Q: What does rev-vdW-DF2 give for NH3 adsorbed on Mo(321) precovered with 2.7 CH2CHCH2 per nm² (1.11 nm² cell)?
A: The adsorbate net charge from Bader charge analysis is 0.02 e, the ΔΦ (after minus before adsorption) is -0.16 eV and the highest harmonic vibrational frequency of the adsorbate is 3426 1/cm.

Task: estimate the rev-vdW-DF2 result for Ru(cymene)(tmm) adsorbed on Ru(0001) precovered with 7.5 CO per nm² (1.59 nm² cell, cymene: p-cymene, tmm: trimethylenemethane).
Answer: adsorbate net charge from Bader charge analysis 0.51 e, ΔΦ (after minus before adsorption) -1.77 eV and highest harmonic vibrational frequency of the adsorbate 3164 1/cm